one oxygen atom replacing a host atom 1.9 Å beneath the (0001) face of ferromagnetic cobalt, O shifts off the site during geometry optimization by rev-vdW-DF2 (remark: metastable, as the impurity lies over 1 eV lower away from the site) -> height h of O above the top atoms of the bare surface -0.95 Å, off-center displacement of O 1.57 Å, r(O–nearest Co) 1.85 Å, Bader effective charge of O -1.00 e, change in the slab's magnetic moment -0.9 μB, maximum host-atom displacement Δr_max 0.22 Å
one F atom replacing one O atom in amorphous In-Ga-Zn oxide (In:Ga:Zn atomic ratio 1:1:2), EF = EC, referenced to ½F2 and ½O2, O site with neighbors Zn (1.93 Å), Zn (2.01 Å), In (2.08 Å) and Zn (2.11 Å) in the pristine host by HSE06 (relaxed in HSE06) (remark: a learned potential made the glass; not checked against measurements; one site in one model) -> ΔEf (charge +1) -0.88 eV, ΔEf (charge -1) -0.36 eV
TiAlN2 (I4_1/amd, No. 141), cobalt diffusion via vacancies, ordered compound, not a random alloy, X_N–V_N pair (X = migrating atom) by optB86b-vdW on r²SCAN geometries (remark: not checked against measurements; a lower path may be missing; activation energies built on it missed their lab check) -> 3D migration barrier 3.37 eV, energy of the highest solute–vacancy exchange transition state above the lowest-energy solute–vacancy pair 0.91 eV
CH3C(CH)O adsorbed on the Al/Co-terminated CoAl(110) surface by optB88-vdW//rev-vdW-DF2 (remark: the same calculation in rev-vdW-DF2 missed its lab check) -> reaction energy to form it from the gases CH4, H2O and H2 2.17 eV
a-InGaZnO4, O atom (bonded to 2 Ga and 1 Zn; 3.92 Å from the defect) at interstitial H (charge -1; as a hydroxyl; nearest metals Ga at 2.2 Å, Zn at 2.4 Å, Ga at 2.4 Å, In at 2.9 Å and Ga at 3.0 Å) by LAK on r²SCAN geometries (remark: such values missed their lab check; a learned potential made the glass; metals trap two of the electrons, and in HSE06 such forms are almost never as stable as charge +1; includes a lasting rearrangement of the glass) -> oxygen-17 quadrupolar coupling C_Q 5.10 MHz
gas-phase dissociative electron attachment e⁻ + BMe → B⁻ + CH3 by ωB97M-V//ωB97X-D3(BJ) (remark: not checked against measurements) -> thermochemical threshold Eth(0 K) 3.73 eV
(111) SrTiO3/SrSnO3 perovskite SL, stress-free C2/m phase, 3/1 cation-plane repeat, referred to the pseudocubic cell with a ≤ b ≤ c by PBEsol on r²SCAN+rVV10 geometries (remark: this method missed its lab check) -> optical dielectric constant along the a axis 5.59, relative permittivity at optical frequencies for E ∥ b 5.59, clamped-ion dielectric constant in the c direction 5.59
B3-type Al0.67Sc0.33N with cation-site occupancies of 8.33% Mg and 8.33% Hf, cell and ions relaxed to zero stress, single Al24Sc16Hf4Mg4N48 SQS cell by r²SCAN+rVV10 (remark: not checked against measurements) -> energy difference from the wurtzite phase, E − E_wurtzite 138.5 meV per formula unit
bixbyite In2O3, silver substituting for indium, charge 0, on the In site with 6 O at 2.13 to 2.23 Å, atom: In with 6 O at 2.06 to 2.25 Å, 3.9 Å from the defect by PBEsol ΔSCF on r²SCAN geometries (remark: such values missed their lab check, which had only other elements) -> In 3d binding energy shift with respect to the corresponding site in the pristine bulk -0.18 eV, In 3d core-level binding energy shift relative to the average over In sites in the perfect crystal -0.17 eV
the reaction Co(acac)2* → Co(CH3C(O)CHC(CH2)O)(acac)* + H* on Co/Si-terminated CoSi(100), acac: acetylacetonate by optB88-vdW//rev-vdW-DF2 (remark: this method puts whole depositions too far uphill) -> reaction energy with each species adsorbed separately 0.37 eV
gaseous AlMe(nBu)⁻, anion of: butyl(methyl)aluminium by ωB97M-V//ωB97X-D3(BJ) -> spin multiplicity of the ground state 1
monoclinic HfO2 (P2_1/c, No. 14), complex formed by nitrogen substituting for oxygen and aluminum substituting for hafnium, charge +2, at a 3-fold site of O, C1 symmetry, atom: the defect's N, with 2 O, 1 Al and 1 Hf as neighbours by r²SCAN -> Einstein wavenumber ν̃_E in the stiffest direction with the remaining atoms held fixed 810 1/cm, Einstein wavenumber along the intermediate principal axis (all other atoms fixed) 613 1/cm, lowest vibrational wavenumber from the single-atom partial Hessian (all other atoms frozen) 535 1/cm
TaC (Fm-3m, No. 225), random substitution of tantalum by tungsten, Ta-site fraction 24%, overall site fraction 12.0/100, no phonons, direction-averaged by r²SCAN + Kubo-Greenwood on PBEsol geometries (remark: not checked against measurements; over 15% unsure, as the sampled cells differ) -> ρ0 39.1 uOhm cm, concentration-normalised residual resistivity of the defects 3.3 μΩ cm per % of sites
the reaction Ir(CH2CHCH2)* → Ir(CH2CCH2)* + H* on Ir(211) by rev-vdW-DF2 (remark: this method missed its lab check) -> reaction barrier measured from the adsorbed reactant 0.69 eV
a regular O atom near the interface of amorphous SiO2 on amorphous InGaZnO4, 5.6 Å into the amorphous SiO2 from interface 2, total charge +1, reaction: among the atoms of O-H, a step that breaks O-H and forms O-H by HSE (remark: one path at one site in one model; a more direct path may be much lower; not checked against measurements) -> ΔE‡ (forward) 0.51 eV, Ea,rev 0.03 eV
atomic P on the Ru(0001) surface, 1.7 P atoms/nm², most stable site by rev-vdW-DF2 (remark: this method missed its lab check on pure metals) -> E_ads(P) vs. PH3(g) − 3/2 H2(g) (exothermic if < 0) -2.25 eV